First-principles data

DFT-r2SCAN predicts that orthorhombic nickel platinum boride (Ni₂PtB) (Cmcm, no. 63) has a C44 of 49.1 GPa, a C55 of 118 GPa and a C66 of 108 GPa. DFT-r2SCAN gives Ba2Pd3ZnGe4 (P-4m2) a C11 of 129 GPa, a C12 of 46.0 GPa, a C13 of 62.2 GPa, a C33 of 106 GPa, a C44 of 40.5 GPa and a C66 of 19.7 GPa. r2SCAN+U gives triclinic copper molybdenum fluoride (CuMoF₆) (P1̄, no. 2) a C24 of -5.1 GPa, a C25 of 4.6 GPa, a C26 of -0.4 GPa, a C34 of 12.9 GPa, a C35 of -9.3 GPa and a C36 of -8.2 GPa. DFT-r2SCAN predicts that hexagonal ScIr₂ intermetallic (P6₃/mmc, no. 194) has a C11 of 425 GPa, a C12 of 168 GPa, a C13 of 139 GPa, a C33 of 409 GPa and a C44 of 42.7 GPa. DFT-r2SCAN predicts that Sc2Pt6B (R-3m) has a C11 of 335 GPa, a C12 of 168 GPa, a C13 of 164 GPa, a C33 of 270 GPa, a C44 of 10.4 GPa and a C14 of -24.6 GPa. DFT-r2SCAN gives CaLa2YS4 (P2/m) a C11 of 139 GPa, a C12 of 40.6 GPa, a C13 of 62.5 GPa, a C22 of 138 GPa, a C23 of 62.7 GPa and a C33 of 121 GPa. DFT-r2SCAN predicts that monoclinic Ca₈Ag₂Al intermetallic (C2/m, no. 12) (remark: elastically unstable) has a C11 of 48.8 GPa, a C12 of 17.7 GPa, a C13 of 14.2 GPa, a C22 of 49.7 GPa, a C23 of 14.6 GPa and a C33 of 41.0 GPa. DFT-r2SCAN gives hexagonal zirconium indium aluminum carbide (Zr₄InAlC₂) (P6̄m2, no. 187) a C11 of 270 GPa, a C12 of 65.8 GPa, a C13 of 63.9 GPa, a C33 of 237 GPa and a C44 of 86.1 GPa.